First-principles data

Calculations on gaseous Sb(CF3) (name: (trifluoromethyl)antimony) with G0W0@ωB97X-D3(BJ)//ωB97X-D3(BJ) (remark: not checked against measurements) yield a binding energy of occupied level 1, counted from the highest, with levels of like energy grouped of 9.3 eV, a binding energy of occupied level 2, counted from the highest, with levels of like energy grouped of 11.0 eV, a binding energy of occupied level 3, counted from the highest, with levels of like energy grouped of 11.4 eV, a binding energy of occupied level 4, counted from the highest, with levels of like energy grouped of 15.0 eV, a binding energy of occupied level 5, counted from the highest, with levels of like energy grouped of 15.6 eV and a binding energy of occupied level 6, counted from the highest, with levels of like energy grouped of 15.6 eV. With G0W0@ωB97X-D3(BJ)//ωB97X-D3(BJ), we obtain for gaseous LuBr2 (name: lutetium dibromide) (remark: not checked against measurements) a binding energy of occupied level 1, counted from the highest, with levels of like energy grouped of 7.3 eV, a binding energy of occupied level 2, counted from the highest, with levels of like energy grouped of 10.7 eV, a binding energy of occupied level 3, counted from the highest, with levels of like energy grouped of 10.9 eV, a binding energy of occupied level 4, counted from the highest, with levels of like energy grouped of 11.3 eV, a binding energy of occupied level 5, counted from the highest, with levels of like energy grouped of 12.2 eV and a binding energy of occupied level 6, counted from the highest, with levels of like energy grouped of 17.3 eV.